compound & space group & functional & V/N [A^3/atom] \\
\hline
Mo3Hg & Pm-3n & r2SCAN+rVV10 & 16 \\
Mg2HgZnS4 & R3m & DFT-PBEsol & 22 \\
BaRh3Ge2 & P6/mmm & DFT-r2SCAN & 18 \\
ZrTiV3Fe & R3m & DFT-HSE06 & 15 \\
AuBiS2 & R-3m & DFT-PBEsol & 21 \\
Pt4Pd5 & I4/mmm & DFT-PBEsol & 15 \\
Cs2NaTa3O9 & P-3m1 & MACE-MPA-0 (machine-learned potential) & 14 \\
Pb3S2Se & C2/c & DFT-r2SCAN & 28 \\